First-principles data

MgRh2Ir2Be2 (space group I4/mmm) / r²SCAN / calculated density 12.16 g/cm3 / energy above the lowest-energy combination of other phases 123 meV/atom / cohesive energy of the solid 5.29 eV/atom / Fermi-level density of states 0.85 per eV per atom
LiLa2Rh3 (space group R-3m), (01-12)-oriented surface / r²SCAN / electron work function 2.72 eV
Si3BC3P (space group P3m1) / r²SCAN / calculated density 3.12 g/cm3 / energy above the lowest-energy combination of other phases 68 meV/atom / cohesive energy of the solid 6.08 eV/atom
PbBiO2I (space group I4mm) / rev-vdW-DF2 / mean atomic volume 22.5 Å^3/atom
BN: monolayer hexagonal BN with 2 C and 1 Si added, and 1 B and 1 N removed, structure 066fd5 / PBEsol / total energy change from the initial state 0.09 eV
YbAu2 (space group Imma), (121)-oriented surface / r2SCAN+rVV10 / electron work function 3.73 eV
Y3Te4F (space group C2/m) / r2SCAN+rVV10 / mean atomic volume 33.7 Å^3/atom
NV⁻ centre with a double Sn cap and side-site C in 3C-SiC strained by (+2, +1, −2)% / PBE (216 sites) / D 596.0 MHz / E (ZFS) 269 MHz / a_iso(¹³C) at C1 48.9 MHz